| formula | space group | theory | longitudinal speed of sound [km/s] | transverse speed of sound [km/s] | Debye temperature [K] | expt. |
|---|---|---|---|---|---|---|
| TmNi2B2C | I4/mmm | AM05 | 6.04 | 3.04 | 459 | TmNi2B2C (phase not stated): Debye temperature 320 K (1.5 to 400 K, calorimetric, specific heat) |